According to ωB97M-V/C-PCM//B3LYP-D4, neutral aqueous hydrolysis of InCl₂(H₂O)–OIn(OH)₂(H₂O) (a cluster mimicking In₂O₃) at the In–O bond (3 extra explicit H2O, pure water, hydrolysis reaction) (remark: this method missed its lab check; includes the metal's uptake of water; the metal may hold too few waters; forms with a further bridge, which can be much lower, were left out) has a Gibbs energy of the reactant complex relative to the separated reactants (25 °C) of -81.8 kJ/mol, a Gibbs energy of the transition state relative to the separated reactants (In-O breaks, 25 °C) of -45.0 kJ/mol and a Gibbs energy of the product complex relative to the separated reactants (25 °C) of -58.9 kJ/mol.
At the PBEsol on rescaled r²SCAN geometries level, brittle cleavage along a (100) sheet of F solutes occupying N lattice sites in titanium nitride in Fm3̄m (F at 2.79 atoms per nm² = 1 per 4 primitive cells of the plane, no net charge, fracture between atomic planes spaced 2.12 Å, Ti+N-terminated on both sides) (remark: not checked against measurements) shows a change in the rigid work of separation per F atom (from the pure crystal's) of -0.64 eV, a peak traction (in rigid separation, estimated at r2SCAN's peak opening) of 30.5 GPa and a relative change in the peak traction (from the pure crystal's, estimated at r2SCAN's peak opening) of -9.0 %.
At the DFT (r2SCAN) level, an O atom (bonded to 1 In and 2 Ga; 3.20 Å from the defect) at interstitial H (charge +1; as a hydroxyl; nearest metals Ga at 2.4 Å, Ga at 2.5 Å, Ga at 2.9 Å, In at 3.0 Å and Ga at 3.1 Å) in amorphous indium gallium oxide with an atomic In:Ga ratio of 1:5 (remark: such values missed their lab check; a learned potential made the glass; includes a lasting rearrangement of the glass) shows a quadrupole coupling C_Q of ¹⁷O of 3.94 MHz and a field-gradient asymmetry η of 0.31.
At the ωB97M-V/SMD//B3LYP-D4 level, the first intermediate in the aqueous cleavage of the Si-N bond of Si(NHSiH3)(NH2)2-NH2 (a cluster model of silicon nitride) by HF with H3PO4 (3 further explicit waters, etchant at 1 mol/L, its parts already together, associative path; at this point: adduct) shows a Si-N Wiberg bond order (bond to the leaving group) of 0.44, an intrinsic atomic orbital charge on the central Si of 1.74 e, an intrinsic atomic orbital charge on the leaving N of -0.76 e and a Si-O Wiberg bond order (new bond) of 0.62.